DFT results

m-ZrO2, pair made of the H interstitial and the H interstitial, charge +1, spin 1/2, about C1 symmetry, nucleus: Zr with 7 O at 2.13 to 2.25 Å and 1 H at 2.39 Å, with the most spin; PBEsol on HSE06 geometries (remark: hardly checked against measurements for such a metal; this charge is never the stable one; much of the isotropic part may be the PAW potential's error; the isotropic part is numerically unsure by about 3 MHz; the orbital term is left out, and may be large; the isotropic part lacks core polarization); isotropic ⁹¹Zr hyperfine coupling a: 34.6 MHz